We ran PBE0-D3(BJ)/SMD//B3LYP-D4 on the aqueous cleavage of the Si-N bond of Si(NH2)(OH)2-NH2 (a cluster model of silicon nitride) by HF (3 further explicit waters, etchant at 1 mol/L, associative path) (remark: this method missed its lab check; ωB97M-V's Si-N barriers are far below those from measured etch rates) and found that its Gibbs free energy barrier at 25 °C (largest rise from the reactants or any preceding minimum) is 32.4 kJ/mol and its per-bond log10 TST rate (rate in s⁻¹) for 1 M etchant at T = 25 °C is 7.1.